Simulation summary

tetragonal V1 W7 [P4/mmm]
functional: r2SCAN+SOC
average DOS within approximately ±0.4 eV of the Fermi level: 0.368 states/eV per atom

CaRuIrSi2 [I-4m2]
functional: rev-vdW-DF2
average DOS within approximately ±0.4 eV of the Fermi level: 0.414 states/eV per atom

orthorhombic N1 Ti1 Zr1 [Pmmn], substitutional C impurity at the N site, substituted fraction x = 1/8
functional: DFT (r2SCAN)
average DOS within approximately ±0.4 eV of the Fermi level: 0.657 states/eV per atom

orthorhombic Pt1 Y2 Zn3 [Pmm2], substitutional Al impurity at the Zn site (next to 2 Pt and 1 Zn), substituted fraction x = 1/24
functional: DFT (r2SCAN)
average DOS within approximately ±0.4 eV of the Fermi level: 0.594 states/eV per atom

tetragonal Ag1 In3 Ti4 [I4/mmm], neutral antisite In on the Ti sublattice, cell size N_atoms = 32
functional: r2SCAN+SOC
average DOS within approximately ±0.4 eV of the Fermi level: 0.909 states/eV per atom

Ti2GaN [P63/mmc], In substituting for Ti, 6.25% In
functional: rMS-RPBEl
average DOS within approximately ±0.4 eV of the Fermi level: 0.430 states/eV per atom

tetragonal Co1 In5 Sc1 [P4/mmm], neutral antisite Sc on the Co sublattice, cell size N_atoms = 28
functional: DFT-LDA
average DOS within approximately ±0.4 eV of the Fermi level: 0.547 states/eV per atom

Hf2Zr3N4 [P-3m1], neutral Zr vacancy (6-fold site), 36-atom cell
functional: DFT (r2SCAN)
average DOS within approximately ±0.4 eV of the Fermi level: 0.343 states/eV per atom